Simulation summary

compound; symmetry; system; theory; remark; result
NbMoS₂Se₂; Pm; neutral sulfur vacancy (V_{S}) (site 3 of 4), 24 atoms per supercell, pure elements as reference; PET-MAD-S 1.6 (machine-learned potential); doubtful: it includes the strain energy of another functional's geometry; defect formation enthalpy ΔHf 3.2 eV
Ni₅Al (101̄0); P6̄2m; 3.7 Å thick film; HISS; -; "DOS within ~0.2 eV of EF 0.217 states/eV per atom; spin polarization around the Fermi energy -0.12 %; largest local magnetic moment (spin contribution) 0.889 μB"
AuGaSe2; P42/m; neutral Au-on-Se antisite, 32-atom cell, from the pure elements; MACE-MPA-0 (machine-learned potential); -; defect formation enthalpy ΔHf 2.0 eV
Zr₂PtGe (100); P2₁/m; 10.2 Å thick film; HISS; -; E_vac − EF 3.9 eV
Sc6AsS5; C2/m; -; HSE06; -; DOS within ~0.4 eV of EF 0.388 states/eV per atom
In2AsBi; P-4m2; -; vdW-DF-C09; -; theoretical energy separation between the highest filled and lowest empty states 0.000 eV
AuAgCuIn₃; C2/m; neutral gold antisite on the silver site (Au_{Ag}), periodic cell with 36 atoms; r2SCAN; -; DOS within ~0.4 eV of EF 0.323 states/eV per atom
CoCu₄; -; (0001) film, around 10 Å thick, {111} surface in the parent cubic setting; WC; -; "DOS within ~0.2 eV of EF 0.560 states/eV per atom; spin polarization around the Fermi energy -38.58 %; largest local magnetic moment (spin contribution) 1.613 μB"